{"compound": "YScAlN3", "space_group": "P3m1", "system": "(11-20) surface, 4.7 Å film", "method": "DFT-PBEsol", "electron affinity (EA) [eV]": 2.9}
{"compound": "InAs", "system": "(110) film, about 11 Å thick, with Sb for the outermost As", "method": "DFT-HSE06", "electron affinity (EA) [eV]": 3.8}
{"compound": "AgCl", "system": "(110) film, about 10 Å thick, with Cu for the outermost Ag", "method": "vdW-DF-cx", "electron affinity (EA) [eV]": 4.9}
{"compound": "disilicon dinitride oxide (Si₂N₂O)", "system": "slab cut parallel to the (110) plane, about 14 Å thick", "method": "DFT-r2SCAN", "electron affinity (EA) [eV]": 2.6}
{"compound": "alpha-Sn", "space_group": "Fd-3m", "system": "(111) surface, 3.8 Å film, hydrogen-capped", "method": "optB88-vdW", "electron affinity (EA) [eV]": 4.7}
{"compound": "In₆Te₃Se₂S", "system": "2D sheet", "method": "PBE0@PBE", "remark": "doubtful", "electron affinity (EA) [eV]": 3.7}
{"compound": "δ-GaSe", "space_group": "P63mc", "system": "sheet, 3 layers", "method": "DFT (LDA)", "electron affinity (EA) [eV]": 4.2, "measured": "GaSe (phase not stated): electron affinity = 3.35 eV"}
{"compound": "ilmenite-type zinc metagermanate", "space_group": "No. 148", "system": "(11-20)-oriented surface, 5.0 Å film", "method": "vdW-DF", "electron affinity (EA) [eV]": 4.8}
{"compound": "Ge2Si", "space_group": "C2/c", "system": "(001) surface, 16.2 Å film, hydrogen-capped", "method": "DFT-PBEsol", "electron affinity (EA) [eV]": 3.7}
{"compound": "PtSSe", "space_group": "P-3m1", "system": "sheet, 3 layers", "method": "revPBE", "remark": "doubtful", "electron affinity (EA) [eV]": 5.1}
{"compound": "In₅P₃As₂", "space_group": "No. 160", "system": "(11-20)-oriented surface, 8.4 Å film", "method": "DFT-PBEsol", "electron affinity (EA) [eV]": 4.0}
{"compound": "rock salt burnt lime", "space_group": "No. 225", "system": "(001)-oriented surface, 4.8 Å film", "method": "DFT-PBE", "electron affinity (EA) [eV]": 1.3, "measured": "CaO (Fm-3m): electron affinity = 0.8 eV (approximate)"}
{"compound": "HfMoO₅", "space_group": "No. 31", "system": "(100)-oriented surface, 5.7 Å film", "method": "DFT-PBEsol", "electron affinity (EA) [eV]": 4.5}
{"compound": "CdHgTe₂", "space_group": "No. 156", "system": "(11-20)-oriented surface, 9.2 Å film", "method": "B3LYP+D4", "electron affinity (EA) [eV]": 3.6}
{"compound": "sodium lutetium sulfide (NaLuS₂)", "space_group": "No. 166", "system": "(11-20)-oriented surface, 3.9 Å film", "method": "DFT-PBEsol", "electron affinity (EA) [eV]": 2.7}
{"compound": "silicon monoarsenide (SiAs)", "system": "2D sheet", "method": "WC", "electron affinity (EA) [eV]": 3.7}
{"compound": "MgBrI", "space_group": "No. 156", "system": "2D sheet, 2 layers", "method": "HSE06@PBE", "remark": "doubtful", "electron affinity (EA) [eV]": 2.4}
{"compound": "bismuth oxysulphide (Bi₂O₂S)", "space_group": "No. 139", "system": "(101)-oriented surface, 3.7 Å film", "method": "DFT-PBE", "electron affinity (EA) [eV]": 3.4}
{"compound": "rutile-type silicon(IV) oxide", "system": "(001)-oriented surface, 5.3 Å film", "method": "r2SCAN+D3(BJ)", "electron affinity (EA) [eV]": 3.1, "measured": "SiO2 (amorphous): electron affinity = 0.9 eV (298 K)"}
{"compound": "hafnium zirconate (HfZrO₄)", "space_group": "No. 4", "system": "(100)-oriented surface, 10.2 Å film", "method": "WC", "electron affinity (EA) [eV]": 3.7}
{"compound": "PbWS₄", "space_group": "No. 88", "system": "(001)-oriented surface, 15.5 Å film", "method": "DFT-r2SCAN", "electron affinity (EA) [eV]": 5.2}
{"compound": "InGa2As2Sb", "space_group": "P3m1", "system": "(11-20) surface, 4.3 Å film", "method": "DFT (LDA)", "electron affinity (EA) [eV]": 4.0}
{"compound": "Ga2Al2As3Sb", "space_group": "R3m", "system": "(11-20) surface, 10.4 Å film", "method": "DFT-HSE06", "electron affinity (EA) [eV]": 4.1}
{"compound": "Cu₂InGaO₄", "space_group": "No. 164", "system": "(10-10)-oriented surface, 5.4 Å film", "method": "revPBE+D3(BJ)", "electron affinity (EA) [eV]": 4.4}